Crystal	Symmetry	Case	Functional	IP [eV]
Rb2VCl4Br2	I4/mmm	(101) surface, 11.5 Å film	r2SCAN+D3(BJ)-ATM	6.1
wolframite indium orthotantalate (001) surface	P2/c	slab thickness = 5.2 Å	HSEsol	8.1